First-principles data

arsenopyrite-type FeAsTe was studied in r2SCAN, where its formation enthalpy equals -0.12 eV/atom.

Ta5VPd4 (Cmmm) was studied in r2SCAN, where its average distance from V to its 14 nearest neighbors equals 2.957 angstrom.